Calculated properties

r2SCAN molecular dynamics run on hydroxylated monoclinic HfO2(-111), with 2.3 terminal OH and 2.3 bridging OH per nm², recoil ejection of OH from the surface, kick along the outward normal to the group OH as a whole, which has 1 O-Hf bond to the surface and whose O lies 0.57 Å below the highest atom, 1.31 nm² cell at 0 K, one trajectory after a recoil of 6.542 eV finished: kinetic energy of OH along the surface normal at t = 67.34 fs = 1.17 eV